First-principles data

1. K4Sb3 [Cmcm, orthorhombic]: r2SCAN+rVV10 mean Bader basin volume (K) 25.2 Å³, mean Bader basin volume (Sb) 58.1 Å³
2. TiV2Ru3 [P4/mmm, tetragonal]: DFT (r2SCAN) nearest neighbours (V–Ru) 2.60 Å, nearest neighbours (Ti–Ru) 2.63 Å
3. NaTl3F6 [Fm-3m, cubic]: hybrid DFT (HSE06) calculated least direct gap 4.87 eV, calculated band gap with spin-orbit coupling 4.80 eV, calculated least direct gap with spin-orbit coupling 4.80 eV
4. Ta4VRu3 [P4/mmm]: DFT (r2SCAN) interband ε2 (3 eV) 23, interband ε2 (5 eV) 16
5. SbP4O12 [C2/c, monoclinic]: DFT (r2SCAN) electrons per atom (filled shells, Sb 5s) 1.4, band centre from the valence band top (filled shells, Sb 5s) -7.12 eV, electrons per atom (filled shells, Sb 5p) 1.2, band centre from the valence band top (filled shells, Sb 5p) -6.89 eV, electrons per atom (filled shells, P 3p) 1.0, band centre from the valence band top (filled shells, P 3p) -6.84 eV
6. CaNi2Zn5 [Immm, orthorhombic]: DFT (r2SCAN) interband ε2 (0.5 eV) 104, interband ε2 (0.75 eV) 56, interband ε2 (1 eV) 35, interband ε2 (1.25 eV) 28, interband ε2 (1.5 eV) 20, interband ε2 (2 eV) 11
7. AuSn3As [C2/m]: r2SCAN+rVV10 states at Fermi level with spin-orbit coupling 0.36 per eV per atom
8. BaTi(AsO4)2 [C2/m, monoclinic]: DFT (r2SCAN) distance to the next valence band 0.01 eV
9. Pd5PbP [P4/mmm]: DFT (r2SCAN) mean Bader basin volume (Pd) 16.4 Å³, mean Bader basin volume (Pb) 18.2 Å³, mean Bader basin volume (P) 12.6 Å³
10. BaPt2Se3 [P41212]: r2SCAN+rVV10 volume 26.7 Å³ per atom
11. NiIr [P4/mmm]: DFT (r2SCAN) states at the Fermi level 0.86 per eV per atom
12. Mg4Pt15Zn [P4/mmm, tetragonal]: DFT (r2SCAN) resistivity times mean free path along worst axis 9.13 ×10⁻¹⁶ Ω m²
13. RhSbS3 [Pnma, orthorhombic]: hybrid DFT (HSE06) calculated least direct gap 1.75 eV, calculated band gap with spin-orbit coupling 1.23 eV, calculated least direct gap with spin-orbit coupling 1.72 eV
14. KAgHfF6 [P312, trigonal]: r2SCAN shifted to the HSE06 gap refractive index at long wavelengths 1.44, electronic permittivity 2.09, refractive index at 589 nm 1.45, birefringence at long wavelengths 0.020, birefringence at 589 nm 0.021, Abbe number 80
15. Co2ZnSn [Fm-3m]: DFT (r2SCAN) calculated band gap 0.00 eV
16. A15 Nb3Ir: DFT (r2SCAN) reflectance (450 nm) 62 %, reflectance (550 nm) 65 %, reflectance (633 nm) 65 %, reflectance (650 nm) 66 %